At the BEEF-vdW level, rhombohedral BeCd2ZnTe4 in R3m shows a hole effective mass mh* harmonically averaged over directions of 0.219 mₑ.
At the LDA level, tetragonal CaZnO2 in P-4m2 shows a hole effective mass mh* harmonically averaged over directions of 3.285 mₑ.
According to PBEsol, triclinic ordered CuIn0.5Al0.5S0.5Se1.5 in P1 has a hole effective mass mh* harmonically averaged over directions of 0.288 mₑ, a polycrystalline shear modulus in the Voigt-Reuss-Hill approximation of 26.78 GPa, an E_VRH of 71.39 GPa, a ν (Hill average) of 0.333 and a polycrystalline longitudinal sound velocity of 4.566 km/s.
According to PBEsol, orthorhombic ordered Sc0.5In0.5N in Pmmn has a hole effective mass mh* harmonically averaged over directions of 0.566 mₑ, a polycrystalline shear modulus in the Voigt-Reuss-Hill approximation of 114.2 GPa, an E_VRH of 286.4 GPa, a ν (Hill average) of 0.254 and a polycrystalline longitudinal sound velocity of 7.252 km/s.
At the PBEsol level, BaB2GeO6 in R-3 (remark: doubtful) shows a hole effective mass mh* harmonically averaged over directions of 2.316 mₑ.
At the LDA level, rhombohedral TaS2H in R3m shows a hole effective mass mh* harmonically averaged over directions of 0.875 mₑ, a polycrystalline shear modulus in the Voigt-Reuss-Hill approximation of 40.83 GPa, an E_VRH of 100.3 GPa, an elastic constant C11 of 259.9 GPa and an elastic constant C12 of 77.50 GPa.
At the LDA level, Be3HgS3Se in R3m (remark: doubtful: the gap is so narrow that the bands may be inverted) shows a hole effective mass mh* harmonically averaged over directions of 0.266 mₑ.
At the N12 level, YScAlN3 in P3m1 (remark: doubtful: the gap is so narrow that the bands may be inverted) shows a hole effective mass mh* harmonically averaged over directions of 0.438 mₑ.
According to mTASK, monoclinic barium metaniobate in C2/m (remark: doubtful) has a hole effective mass mh* harmonically averaged over directions of 1.347 mₑ.
According to HSE06, monoclinic KMgAuSe2 in P2/c has a hole effective mass mh* harmonically averaged over directions of 0.877 mₑ.
At the r2SCAN level, In2Ga2AlN5 in Imm2 shows a hole effective mass mh* harmonically averaged over directions of 0.898 mₑ.
At the r2SCAN level, Li2HgPbTe4 in I-42m (remark: doubtful: the gap is so narrow that the bands may be inverted) shows a hole effective mass mh* harmonically averaged over directions of 0.146 mₑ.
At the mBEEF level, orthorhombic aluminum niobate in Cmmm shows a hole effective mass mh* harmonically averaged over directions of 1.724 mₑ.
At the r2SCAN+D3(BJ) level, BaCdSnO4 in Pmc21 shows a hole effective mass mh* harmonically averaged over directions of 2.707 mₑ.
According to r2SCAN, tetragonal NaRbS in P42/mmc has a hole effective mass mh* harmonically averaged over directions of 2.484 mₑ.
At the LDA level, tetragonal B2NP in P-4m2 shows a hole effective mass mh* harmonically averaged over directions of 0.319 mₑ.
According to r2SCAN, YGaO2S in P4mm (remark: doubtful) has a hole effective mass mh* harmonically averaged over directions of 0.767 mₑ.
According to AM05, tetragonal NaAg3Cl3Br in P4/mmm has a hole effective mass mh* harmonically averaged over directions of 0.550 mₑ, a highest Γ-point phonon frequency of the simulation cell of 201.0 cm-1 and a mixing enthalpy with respect to Pm-3m Na4Cl3Br and Pm-3m Ag4Cl3Br of 4.513 meV per atom.
According to r2SCAN+D3(BJ), tetragonal K2InH5 in P4/mmm has a hole effective mass mh* harmonically averaged over directions of 0.729 mₑ.
At the SOGGA11 level, Au5BiF8 in C2/m shows a hole effective mass mh* harmonically averaged over directions of 1.011 mₑ.
At the optPBE-vdW level, rhombohedral Na2TlPBr6 in R-3 shows a hole effective mass mh* harmonically averaged over directions of 0.444 mₑ.
At the r2SCAN level, monoclinic Cu2TiS3 in C2/m (remark: doubtful) shows a hole effective mass mh* harmonically averaged over directions of 0.645 mₑ.
At the optB88-vdW level, AgZnSO4F in C2/c (remark: doubtful) shows a hole effective mass mh* harmonically averaged over directions of 6.115 mₑ.
At the r2SCAN level, tetragonal Al2Se2Te in I41md shows a hole effective mass mh* harmonically averaged over directions of 1.593 mₑ.
At the r2SCAN level, rhombohedral TiRuO3 in R-3 shows a hole effective mass mh* harmonically averaged over directions of 2.803 mₑ.
At the PBEsol level, rhombohedral ordered Zn0.25Cd0.75CN2 in R-3m shows a hole effective mass mh* harmonically averaged over directions of 0.702 mₑ, a polycrystalline shear modulus in the Voigt-Reuss-Hill approximation of 25.67 GPa, an E_VRH of 71.11 GPa, an elastic constant C11 of 128.0 GPa, an elastic constant C12 of 63.39 GPa and an elastic constant C13 of 81.74 GPa.
According to TASK, rhombohedral SnHgS2 in R3m has a hole effective mass mh* harmonically averaged over directions of 0.772 mₑ.
According to r2SCAN+D3(BJ), Y2SSe2 in R-3m has a hole effective mass mh* harmonically averaged over directions of 0.995 mₑ.
According to PBEsol, tetragonal RbAgSi2 in P4/mmm has a hole effective mass mh* harmonically averaged over directions of 0.566 mₑ, an elastic constant C11 of 12.38 GPa, an elastic constant C12 of 6.19 GPa, an elastic constant C13 of -0.46 GPa and an elastic constant C33 of 148.8 GPa.
According to HSE06, orthorhombic CdHg2Te3 in Cmc21 has a hole effective mass mh* harmonically averaged over directions of 0.114 mₑ.
At the r2SCAN level, Cs2ZnSiTe4 in I-42m shows a hole effective mass mh* harmonically averaged over directions of 0.591 mₑ.
At the PBEsol level, triclinic ordered Al2STe1.5Se0.5 in P1 (remark: doubtful) shows a hole effective mass mh* harmonically averaged over directions of 0.545 mₑ.